Computed values

Li3Mg in Fm-3m, on the lattice of Li3Tl by PET-OMat-S (machine-learned potential) -> bulk elastic modulus 23 GPa